Calculated properties

[r²SCAN] orthorhombic Ge1 Ta1 (Immm, No. 71): computed electronic band gap = 0.00 eV
[BEEF-vdW] rhombohedral B6 Ba6 Hf1 Mg1 O18 (R-3, No. 148): magnetic moment per atom = 0.00 μ_B/atom